DFT results

IrB (P63/mmc); rSCAN; DOS within ~0.2 eV of EF 0.141 states/eV per atom
BaI3K (Cmcm); DFT-LDA (remark: doubtful: it includes the strain energy of another functional's geometry); enthalpy of formation -1.93 eV per atom
Au2Ti (I4/mmm), +1.6% uniaxial strain along [100]; DFT (PBEsol); net magnetic moment μ 0.10 μ_B/atom
C3HfZr2 (P3m1), +1.6% biaxial strain in the (0001) plane; SevenNet-l3i5 (machine-learned potential) (remark: without LO-TO splitting); top zone-centre optical mode 568 cm^-1